Computed values

| Formula | Space group | System | Method | Result |
|---|---|---|---|---|
| La$_2$PtAuZn$_4$ intermetallic | No. 38 | Ni$_{\mathrm{Pt}}$, 1-in-4 replacement | r2SCAN meta-GGA | DOS within ~0.4 eV of E$_F$ 0.525 states/eV per atom |
| AuAg$_{12}$Sn$_6$ intermetallic | No. 148 | - | r2SCAN+rVV10 | DOS within ~0.4 eV of E$_F$ 0.293 states/eV per atom |
| TiNb$_2$WAl$_{12}$ intermetallic | No. 35 | C$_{\mathrm{i}}$ (q = 0), 48-atom simulation cell | r2SCAN-L | DOS within ~0.4 eV of E$_F$ 0.225 states/eV per atom |
| calcium zinc fluoride (CaZnF$_5$) | No. 15 | Cd$_{\mathrm{Zn}}$, 1-in-4 replacement | DFT (PBEsol) | DOS within ~0.4 eV of E$_F$ 0.697 states/eV per atom |
| indium antimonide (InSb) | No. 63 | Co$_{\mathrm{In}}$ (site 1 of 2), Co doping level: 8.33% | DFT-LDA | DOS within ~0.4 eV of E$_F$ 0.491 states/eV per atom |
| tetragonal YC$_2$ | No. 139 | Ba$_{\mathrm{Y}}$, 1-in-8 replacement | DFT-LDA | DOS within ~0.4 eV of E$_F$ 0.265 states/eV per atom |
| palladium tin selenide (Pd$_2$SnSe$_3$) | No. 147 | V$_{\mathrm{Se}}$ (q = 0), 36-atom simulation cell | mBEEF | DOS within ~0.4 eV of E$_F$ 0.420 states/eV per atom |
| Pt$_2$PdAu$_9$ intermetallic | No. 123 | - | r2SCAN+SOC | DOS within ~0.4 eV of E$_F$ 0.414 states/eV per atom |
| Ti$_3$Al intermetallic | No. 139 | - | OFR2 | DOS within ~0.4 eV of E$_F$ 1.065 states/eV per atom |
| cobalt nickel palladium antimonide (CoNi$_5$PdSb) | No. 24 | - | SOGGA11 | DOS within ~0.4 eV of E$_F$ 1.246 states/eV per atom; spin polarization around the Fermi energy -52.66 %; largest local spin magnetic moment μ$_{spin}$ 1.837 Bohr magnetons |
| La$_8$SnSb$_3$Te$_4$ | No. 166 | V$_{\mathrm{Te}}$ (q = 0) (site 1 of 2), 32-atom simulation cell | DFT (PBEsol) | DOS within ~0.4 eV of E$_F$ 0.519 states/eV per atom |
| A15 Nb3Ge | Pm-3n | Sn substituting for Ge, 1 in 8 | vdW-DF3-opt1 | DOS within ~0.4 eV of E$_F$ 1.100 states/eV per atom |
| Sc$_2$Zr$_3$TiNb$_2$C$_8$ | No. 12 | - | HSE12s+SOC | DOS within ~0.4 eV of E$_F$ 0.131 states/eV per atom |
| Cr$_2$Pd$_4$AgAu intermetallic | No. 139 | - | optB88-vdW | DOS within ~0.4 eV of E$_F$ 0.875 states/eV per atom; spin polarization around the Fermi energy 66.91 %; largest local spin magnetic moment μ$_{spin}$ 3.323 Bohr magnetons |
| strontium zinc silicide (Sr$_4$Zn$_3$Si) | No. 25 | V$_{\mathrm{Zn}}$ (q = 0) (site 2 of 3), 32-atom simulation cell | r2SCAN meta-GGA | DOS within ~0.4 eV of E$_F$ 0.739 states/eV per atom |
| ScTa$_2$Fe$_9$ intermetallic | No. 12 | Pb$_{\mathrm{Ta}}$, 1-in-6 replacement | HSEsol | DOS within ~0.4 eV of E$_F$ 0.405 states/eV per atom; spin polarization around the Fermi energy -3.24 %; total magnetic moment per cell 59.4 Bohr magnetons; largest local spin magnetic moment μ$_{spin}$ 2.848 Bohr magnetons |